Calculated properties

According to DFT-r2SCAN, trigonal Mn12N5 (space group P-31m) has a log moment slope with log volume of 0.92 and a hydrostatic bulk modulus of 96.3 GPa.

At the DFT-r2SCAN level, monoclinic Y5Fe (space group C2/m) shows a log moment slope with log volume of 0.44 and a hydrostatic bulk modulus of 43.1 GPa.